According to r2SCAN+rVV10, the neutral copper vacancy (VCu) in monoclinic Cu2Ga2TeSe3 (C2, #5) has a vacancy-induced change in total magnetic moment of 0.00 Bohr magnetons. At the r²SCAN level, the neutral carbon vacancy (VC) in trigonal Zr2TiC3 (P-3m1, #164) shows a vacancy-induced change in total magnetic moment of 0.00 Bohr magnetons. At the HSE level, a neutral O vacancy in HfGeO4 (I41/a) shows a vacancy-induced change in total magnetic moment of 0.00 Bohr magnetons. At the r²SCAN level, the neutral nitrogen vacancy (VN) in monoclinic Ca3AlN3 (P21/c, #14) shows a vacancy-induced change in total magnetic moment of 1 Bohr magnetons. At the r²SCAN level, the neutral tin vacancy (VSn) in orthorhombic BaRhSn4 (Cmcm, #63) shows a vacancy-induced change in total magnetic moment of 0.00 Bohr magnetons. At the r²SCAN level, the neutral strontium vacancy (VSr) in orthorhombic Sr3Ag4Ga4 (Immm, #71) shows a vacancy-induced change in total magnetic moment of 0.00 Bohr magnetons. At the r²SCAN level, the neutral indium vacancy (VIn) in monoclinic BiInSeS2 (P21/m, #11) shows a vacancy-induced change in total magnetic moment of 1 Bohr magnetons. According to r2SCAN+rVV10, the neutral indium vacancy (VIn) in trigonal InSe (P-3m1, #164) has a vacancy-induced change in total magnetic moment of 0.00 Bohr magnetons. According to r²SCAN, the neutral oxygen vacancy (VO) in olivine-type Ca2GeO4 has a vacancy-induced change in total magnetic moment of 0.00 Bohr magnetons. At the r2SCAN+rVV10 level, the neutral germanium vacancy (VGe) in rhombohedral Bi2Ge3Te6 (R3m, #160) shows a vacancy-induced change in total magnetic moment of 0.00 Bohr magnetons. According to r2SCAN+rVV10, the neutral silicon vacancy (VSi) in trigonal InSiS3 (P-31m, #162) has a vacancy-induced change in total magnetic moment of 0.00 Bohr magnetons. According to r²SCAN, the neutral oxygen vacancy (VO) in cubic PrPd3O4 (Pm-3n, #223) (remark: 4f moments left out) has a vacancy-induced change in total magnetic moment of 0.00 Bohr magnetons.